First-principles data

DFT-PBEsol predicts that NbCaO3(11-20) (#161) (film thickness 5.6 Å) has a work function φ of 2.79 eV.
HSE12s+SOC predicts that Bi2AsS(11-20) (#166) (film thickness 4.0 Å) has a work function φ of 4.21 eV.
BEEF-vdW gives the (110) surface of Ti2Nb3N5 (I4/mmm) (4.3 Å film) a work function φ of 3.35 eV.
rev-vdW-DF2 gives a sheet of Hf2S2SeTe (Pm) (2 layers) (remark: doubtful) a work function φ of 5.27 eV.
HSEsol gives the (110) surface of CoPt2Ni (Pmm2) (8.6 Å film) a work function φ of 5.01 eV.
mBEEF predicts that Ag2Ba(11-20) (#191) (film thickness 9.6 Å) has a work function φ of 2.91 eV.
HSEsol predicts that the (10-11) surface of Ta6NbCo6 (R-3m) (4.2 Å film) (remark: doubtful) has a work function φ of 4.23 eV.
hybrid DFT (HSE06) gives CuFe2Zr3(110) (#123) (film thickness 8.8 Å) a work function φ of 3.97 eV.
r2SCAN+SOC gives PtTe5(100) (#65) (film thickness 4.1 Å) (remark: doubtful) a work function φ of 5.00 eV.
DFT-PBEsol gives Cu4Au3Rh(100) (#12) (film thickness 10.0 Å) a work function φ of 5.05 eV.
N12 predicts that Ga3Ni2Mn(110) (#123) (film thickness 7.7 Å) has a work function φ of 4.28 eV.
DFT-PBEsol predicts that the (100) surface of CrRu3 (Pmmn) (8.4 Å film) has a work function φ of 4.87 eV.
DFT (r2SCAN) gives NiPd2Te2(010) (#72) (film thickness 22.5 Å) a work function φ of 4.60 eV.
DFT (r2SCAN) predicts that a (110)-cut slab of InCu2Hf (~9 Å thick) has a work function φ of 4.60 eV.
r2SCAN+SOC gives L10 NiCo(110) (#123) (film thickness 8.6 Å) a work function φ of 4.69 eV.
DFT (LDA) gives the (001) surface of Fe2Al (I41/amd) (5.6 Å film) a work function φ of 4.35 eV.
vdW-DF-C09 gives Co4LaCaP4(101) (#123) (film thickness 3.5 Å) a work function φ of 4.44 eV.
hybrid DFT (HSE06) predicts that the (100) surface of SrMgTiPt2 (I-4m2) (4.3 Å film) has a work function φ of 3.10 eV.
DFT (r2SCAN) gives the (100) surface of Sc4Zr5 (I4/mmm) (9.5 Å film) a work function φ of 3.17 eV.
DFT-PBEsol predicts that ZrScTe(101) (#129) (film thickness 10.9 Å) has a work function φ of 3.18 eV.
HSE12s predicts that a (10-11)-cut slab of Al2Ni2Co (film thickness ~9 Å, plane indexed on the ordered lattice, In replacing the outermost Al atoms) (remark: doubtful) has a work function φ of 3.82 eV.
MGGAC gives Zn2IrTa(110) (#216) (film thickness 6.5 Å) a work function φ of 4.66 eV.
r2SCAN+SOC predicts that SnAuCa4N2(010) (#38) (film thickness 7.0 Å) has a work function φ of 2.87 eV.
DFT (r2SCAN) predicts that a (001)-cut slab of Ga2Ni8Sb (≈11-Å-thick layer, indices in the ordered crystal's lattice basis) has a work function φ of 4.55 eV.
optB88-vdW predicts that SnZr2(101) (#140) (film thickness 10.9 Å) has a work function φ of 3.42 eV.
DFT-PBEsol predicts that NiV8(100) (#139) (film thickness 13.0 Å) (remark: doubtful: the cells may be in different spin or electronic states, so their differences needn't come from the stated change) has a work function φ of 3.83 eV.
DFT (r2SCAN) predicts that a Ta_Mo center (site 3 of 3) in a sheet of Mo3W2Se10 (16.7% Ta doping) has a work function φ of 5.49 eV.
DFT (LDA) predicts that the (110) surface of MgScRhPt (F-43m) (8.9 Å film) has a work function φ of 4.39 eV.
hybrid DFT (HSE06) predicts that the (100) surface of Ta2RuPt (I4/mmm) (4.0 Å film) has a work function φ of 4.16 eV.
HSE03 gives Al4NiPtRu2(11-20) (#166) (film thickness 6.3 Å) a work function φ of 4.85 eV.
DFT-PBEsol gives Ir2YP2(100) (#129) (film thickness 4.1 Å) a work function φ of 4.42 eV.
SOGGA gives Nb2TaSi2(101) (#127) (film thickness 12.3 Å) a work function φ of 3.91 eV.